DFT results

With r2SCAN+SOC, we obtain for tetragonal InAl₈ in I4/mmm, #139 an electronic density of states near the Fermi level (within about 0.2 eV) of 0.400 states/eV per atom.
With HISS, we obtain for the (001) surface of tetragonal LiYF₄ in I4₁/a, #88 (8.0 Å film) a calculated band gap of 10.0 eV. When bulk LiYF4 (scheelite, I41/a) is measured, the band gap is 10.3 eV (single crystal).
Calculations on orthorhombic TiRh₃Au₅ in Imm2, #44 with PET-OMat-S (machine-learned potential) yield a bulk elastic modulus of 162 GPa.
Calculations on neutral V_Ru in tetragonal TiRu₂Al in P4/mmm, #123 (32-atom cell, from the pure elements) with PET-MAD-S 1.6 (machine-learned potential) yield an E_form of 2.3 eV.
Calculations on TiNbW2Al12 in Pmmm with mBEEF yield an electronic density of states near the Fermi level (within about 0.4 eV) of 0.344 states/eV per atom.
With GGA-PBEsol, we obtain for Ru_Hf (15-fold site) in hexagonal Hf₅Ge₃ in P6₃/mcm, #193 (1 in 20) an electronic density of states near the Fermi level (within about 0.4 eV) of 0.544 states/eV per atom.
Calculations on the (110) surface of tetragonal PtAuAgZn in P4mm, #99 (8.1 Å film) with GGA-PBEsol yield a surface energy per unit area of 1.5 J/m2.
Calculations on Mo_Ta in tetragonal TaPd in P4/nmm, #129 (1 in 16) with GGA-PBEsol yield an energy of substitution of 1.1 eV.